DFT results

formula, symmetry, case, method, remark, result
cubic Y2O3, Ia-3, "La on Y's site, on the 8a site with 6 O neighbours at a mean 2.28 Å", HSE06, less sure for a partly filled d or f shell; the carriers may be the host's own; a charge may not be stable; the host's gap may be too narrow, (-/0) CTL above the VBM 5.33 eV; (-/0) CTL below the CBM 0.32 eV
O-vacancy defect near the interface of an amorphous HfO2 film on amorphous InGa3Zn2O8, -, "at a depth of 4.1 Å in amorphous InGa3Zn2O8 from interface 1, with 1 Ga and 2 In nearest neighbors", HISS, one site in one model; a nearby site is lower; a lower structure may be missing; the same calculation in HSE06 missed its lab check, effective Hubbard correlation energy U of the defect at charge +1 -0.46 eV
bare Mo(110) slab, -, "reaction Mo(NtBu)2(NMe2)2 → Mo(NtBu)2(NMe2)* + NMe2* (Mo(NtBu)2(NMe2)2 = bis(tert-butylimido)bis(dimethylamido)molybdenum), supercell area of 1.54 nm²", RPBE//r²SCAN+rVV10, not checked against measurements, "E(adsorbed products) − E(separated reactants), with the surface annealed -1.51 eV"
amorphous In-Ga-Zn oxide (In:Ga:Zn = 2:1:2), -, "O atom (bonded to 1 In, 1 Ga and 1 Zn; to 1 In, 2 Ga and 1 Zn without the defect; 1.58 Å from the defect) at an O vacancy holding two H (charge +2; as one H on metal and a hydroxyl; the missing O was bonded to 2 In, 1 Ga and 1 Zn; nearest metals Zn at 1.9 Å, In at 2.2 Å, Ga at 2.4 Å, In at 2.6 Å and Zn at 3.2 Å)", r2SCAN, "not checked against measurements; a learned potential made the glass; without the cell's charged background, about 0.2 eV higher per unit of positive charge; with the core hole its sign may differ", "O 1s binding energy shift in the initial-state approximation, relative to the O mean in the pristine film -0.01 eV; O 1s binding energy shift without final-state effects, relative to the same atom in the absence of the defect -0.20 eV"
clean TiN(100), -, "MoCl5 adsorbed on a full inhibitor layer of hexafluoroacetylacetone (enol) (bound by Hhfac → C5HO2F6* + ½ H2; 2.8 per nm²), supercell area of 1.78 nm²", optB88-vdW//r²SCAN+rVV10, "not checked against measurements; the adsorbed precursor is ionized, so this holds only at about one per cell", molecular adsorption energy (negative if bound) -0.82 eV
elementary step SiBrCl* + * → SiBr* + Cl* on C54-TiSi2(111) with Si termination, -, -, rev-vdW-DF2, the saddle has no imaginary mode on a rigid slab; the surface itself rearranges, TS Cl···Si distance (bond cleavage) 2.44 Å; net Bader charge of the adsorbate at the transition state -0.64 e; ZPVE correction to the forward barrier height -0.02 eV
"NO⁻ formation from gaseous Mo(CO)(NO) by electron-induced ion-pair dissociation, leaving Mo(CO)⁺", -, -, B2GP-PLYP-D3(BJ)//ωB97X-D3(BJ), not checked against measurements; a ground state's spin is unsure; spin-contaminated, thermochemical onset at 0 K 9.00 eV
the gas-phase ligand exchange SiH2Cl2 + Zn(C2H5)2 → SiH2ClCH2CH3 + Zn(C2H5)Cl, -, -, transition-state theory with Eckart tunneling on CCSD(T)//ωB97X-D3(BJ), "not checked against measurements; its basis overbinds saddles with such heavy atoms, so the barrier is probably too low", log10 k_HPL at 100 °C (k in cm³/molecule/s) -26.5; log10 k_HPL at 200 °C (k in cm³/molecule/s) -24.1; log10 k_HPL at 300 °C (k in cm³/molecule/s) -22.5; log10 k_HPL at 400 °C (k in cm³/molecule/s) -21.4
amorphous In-Ga-Zn oxide (In:Ga:Zn = 1:3:2), -, "O atom (neighbours Ga at 1.81 Å (which has 4 O), Zn at 1.93 Å (4 O), In at 2.09 Å (5 O)), defect-free, quenched sample 4, 1 eV broadening, energy scale calibrated to ZnO's measured peak", LAK with a full core hole on r²SCAN geometries, such values missed their lab check; a learned potential made the glass, "E_onset (O K-edge, σ = 0.25 Mb) 532.17 eV; normalized first moment of the O K-edge XAS spectrum over 528–548 eV 538.83 eV; position of the 1st of 3 absorption peaks at the O K edge 536.2 eV; energy position of oxygen K-edge XANES peak 2 of 3 542.1 eV; position of the 3rd of 3 oxygen K-edge X-ray absorption peaks 547.0 eV"
WOCl4 adsorbed on bare W(110), -, "coverage 0.88 per nm², intact", r²SCAN+rVV10, "partly dissociated, with a bond stretched by over 18%; at best metastable, as a reacted form is lower in r2SCAN+rVV10", minimum W_ads–W_surf bond length 2.63 Å; shortest adsorbate–surface Cl–W distance 2.44 Å; shortest adsorbate–surface O–W distance 2.06 Å; largest change in W–O bond distance upon adsorption 0.415 Å; largest change in W–Cl bond distance upon adsorption 0.228 Å
copper (Cu), Fm-3m, nitrogen diffusing interstitially, RPBE + harmonic transition-state theory on rescaled r²SCAN geometries and vibrations, the same calculation in r2SCAN missed its lab check on diffusivities, common logarithm of the diffusion constant in m² s⁻¹ at 100 °C -18.1; common logarithm of the diffusion constant in m² s⁻¹ at 400 °C -12.5; common logarithm of the diffusion constant in m² s⁻¹ at 800 °C -9.9; apparent activation energy of the diffusion coefficient at 400 °C 0.93 eV; log10 of the diffusion pre-exponential factor D0 (m²/s) at 400 °C -5.5
tetragonal (P42/nmc) Hf0.5Zr0.5O2 with N on 6.25% of the anion sites and compensating vacancies on 3.12% of the O sites, -, "stress-free, one quasi-random Hf16Zr16O58N4 cell", r²SCAN+rVV10, not checked against measurements, computed Eg (counting any defect levels) 3.97 eV
gaseous SiEt(NMe2)2, -, name: bis(dimethylamido)(ethyl)silicon, PBE0-D3(BJ)//ωB97X-D3(BJ), not checked against measurements, ionization energy without geometry relaxation 6.28 eV; adiabatic IP 5.16 eV; EA_v 0.06 eV; EA_adiab 0.84 eV; anion vertical electron detachment energy (VEDE) 1.42 eV
amorphous HfO2 MIM capacitor with Ru(0001) electrodes, -, model's 45 Ru atoms bonded to twelve Ru in the electrode in a stack, PBEsol on r²SCAN geometries, "atoms' shifts narrowly missed their lab check; one small model of the interface; the stack has a lower, rebuilt form", average initial-state Ru 3d chemical shift from the mean binding energy in the electrode interior 0.06 eV; minimum initial-state Ru 3d binding energy minus the mean value inside the electrode -0.04 eV; maximum Ru 3d initial-state CLS with respect to the average line position in the electrode interior 0.20 eV
Pca2_1 HfO2 (101) slab in vacuum (8 cation layers), -, "polar axis along c, 3 O per surface replaced by 2 F each, per 36 Å² cell", r²SCAN+rVV10, not checked against measurements; it may have no barrier to the lower form; only metastable, average bond length d_avg of O coordinated to 3 metal atoms at the surface with positive polarization charge 2.06 Å; mean Bader charge qB of μ_3-O at the surface on the positive side of the polarization -1.26 e
gaseous GaBr3(CO)⁻, -, "doublet, anion of: tribromo(carbonyl)gallium", ωB97X-D3(BJ), -, shortest center-to-ligand Ga-Br distance 2.349 Å; largest Ga–Br separation between centre and ligand 2.358 Å; Ga–C interatomic distance 2.082 Å; smallest Br–Ga–Br bond angle 109 degrees; largest Br–Ga–Br bond angle 110 degrees; narrowest Br–Ga–C angle 107 degrees
P + Se system (two neutral atoms in free space), -, "lowest-lying state found, measured from the free-atom dissociation limit", scalar-relativistic ωB97M-V, not checked against measurements, interaction potential at an internuclear distance of 0.2 Å 9615.4 eV; interaction potential at an internuclear distance of 0.25 Å 5972.7 eV; interaction potential at an internuclear distance of 0.3 Å 3868.9 eV; interaction potential at an internuclear distance of 0.35 Å 2626.9 eV; interaction potential at an internuclear distance of 0.4 Å 1864.5 eV; interaction potential at an internuclear distance of 0.45 Å 1374.3 eV
decomposition step of surface-bound cyclic C(CH2CH3)CH2CH2CH2CH2CH2 to cyclic C(CH2CH3)CH2CH2CH2CH2CH plus adsorbed H on Ru(10-11), -, -, rev-vdW-DF2, -, "TS C···H distance (bond cleavage) 1.39 Å; ν‡ (magnitude of the imaginary frequency, fixed slab) 497 cm-1; net Bader charge of the adsorbate at the transition state -0.12 e; ZPVE correction to the forward barrier height -0.11 eV"
SnO2 (P42/mnm) with Ta on 4.17% of the Sn sites (1.1×10²¹ cm⁻³), -, "periodic array of neutral dopants, at the undoped r2SCAN lattice, no spin-orbit coupling", r2SCAN, not checked against measurements, "folding-corrected band slope dE/dk at the Fermi surface relative to the undoped band's 0.96; spectral weight of the band crossing EF after unfolding 97 %; Ta character of the band at the Fermi surface 0.7 %; projected weight of the undoped band on the atom to be replaced, at the Fermi surface 2.2 %"
germanium (Ge), Fd-3m, "(111)[11-2] shear with a fixed superimposed hydrostatic pressure of 8 GPa, other stresses relaxed to their hydrostatic values, stress and strain in excess of the hydrostatic preload", r2SCAN, -, strain perpendicular to the slip plane at a shear strain of 21% 0.2 %; strain perpendicular to the slip plane at a shear strain of 24.5% 0.0 %; strain perpendicular to the slip plane at a shear strain of 28% -0.1 %
clean W(110) vs. amorphous SiO2 with 4.1 OH/nm², -, "initial uptake of (cyclopentadienyl)trimethoxohafnium after the inhibitor (dimethylamino)trimethylsilane (100 Pa; a full layer wherever it stays), precursor supplied at 10 Pa", transition-state theory on rev-vdW-DF2//r²SCAN+rVV10 (no better than guessing on published processes), "this method missed its lab check on sticking probabilities; first steps on ideal surfaces, not a film's selectivity; one patch of a glass that a learned potential made; the slab has a lower form; this approach missed its lab check on selectivity; uptake on SiO2 is rough; uptake on W(110) is rough", log10 of the uptake rate ratio of W(110) to SiO2 at 150 °C 7.0; log10 of the uptake rate ratio of W(110) to SiO2 at 250 °C 5.6
the gas-phase dissociative ionization e⁻ + GeCl3 → GeCl2⁺ + Cl + 2 e⁻, -, -, CCSD(T)//ωB97X-D3(BJ), not checked against measurements, thermochemical onset at 0 K 12.04 eV
Au_Se in free-standing monolayer InSe, -, -, r²SCAN+rVV10, "a lower bound, as the guest's own compounds aren't counted; not checked against measurements", "ΔEf, neutral charge state, In-rich, Au supplied by fcc Au 1.82 eV; ΔEf, neutral charge state, Se-rich, Au supplied by fcc Au 3.02 eV"
"aqueous SiF3-OSi(OH)2F + H3PO4 reaction (Si–O cleavage, SiO2 cluster model)", -, "1 M etchant, 3 more waters treated explicitly, associative channel", PBE0-D3(BJ)/SMD//B3LYP-D4, this method missed its lab check, "G_rel of TS4 (Si-O scission, H transfer, T = 25 °C, isolated reactants as zero) 38.7 kJ/mol; relative Gibbs energy of the post-reaction complex (25 °C, separated reactants as zero) 21.6 kJ/mol"